Computed values

With LDA, we obtain for Pb substituting for Cu (6-fold site) in CaCu4P2 [R-3m] (1 in 16) (remark: doubtful: it includes the strain energy of another functional's geometry) a ΔE_sub of 2.71 eV.